Simulation summary

Formula & Space group & Method & Result \\
\hline
monoclinic N2S3Cl2 (thiodithiazyl dichloride) & P2_1 & r2SCAN+D4 & cell volume per atom 21 Å^3/atom \\
hexagonal InPtTm & P-62m & r2SCAN meta-GGA & ΔEf -1.1 eV per atom \\